First-principles data

With DFT-r2SCAN, we obtain for the (1 0 0) facet of MgMnGe [P4/nmm, #129] (MgMnGe-terminated, with MgMnGe beneath) an average surface stress (fxx + fyy)/2 (positive in tension) of -0.2 N/m.
Calculations on hydrogen at an interstitial site in Pa3Rh3Sb4 [I-43d, #220] with r2SCAN with HSE06 band edges yield a charge-state transition level (0/+1) referenced to the VBM of 0.62 eV and a charge-state transition level (0/+1) under the CBM of 0.29 eV.
Calculations on the (1 0 0) facet of Sr3Zr2O7 [I4/mmm, #139] (Sr3Zr2O7-terminated, with Sr3Zr2O7 beneath) with DFT-r2SCAN yield a specific surface energy of 1.0 J/m².
With DFT-r2SCAN, we obtain for the (10-13) facet of Hf2Ti3N4 [P-3m1, #164] (Ti-terminated, with HfN2, Ti and HfN2 beneath) a specific surface energy of 1.7 J/m².